## α-PdSnYb(11-21), PdSn-terminated, with Yb beneath
DFT (r2SCAN) results
work function: 4.1 eV